DFT results

HSE06 run on InGa3P2Sb2 (space group R3m, no. 160), +1.5% shear strain between [11-20] and [1-100] finished: theoretical energy gap = 0.00 eV